First-principles data

Q: What does mBEEF give for ScGa2AlN4 (Cmmm, #65)?
A: The mean electron effective mass is 0.22 electron masses.

Task: estimate the N12 result for MgHg4STe4 (I-4m2, #119) (-1.5% (001) biaxial strain).
Answer: energy relative to the unstrained cell 2.090 meV/atom and mean in-plane stress, positive in tension -0.626 GPa